DFT results

1. TaPtCu (space group P-6m2): DFT (r2SCAN) interband ε2 (0.5 eV) 37, interband ε2 (0.75 eV) 25, interband ε2 (1 eV) 18, interband ε2 (1.25 eV) 17, interband ε2 (1.5 eV) 13, interband ε2 (2 eV) 17
2. TiNb2Zn (space group P4/mmm): DFT (r2SCAN) electrons per atom (filled shells, Ti 3d) 2.9, band centre from the Fermi level (filled shells, Ti 3d) -1.38 eV, electrons per atom (filled shells, Nb 4d) 4.6, band centre from the Fermi level (filled shells, Nb 4d) -1.80 eV, electrons per atom (filled shells, Zn 3d) 9.9, band centre from the Fermi level (filled shells, Zn 3d) -7.05 eV
3. NH4(HF)4F (space group I41/a): hybrid DFT (HSE06) calculated least direct gap 9.87 eV, calculated band gap with spin-orbit coupling 9.85 eV
4. CoPt7 (space group Fm-3m): DFT (r2SCAN) states at the Fermi level 0.94 per eV per atom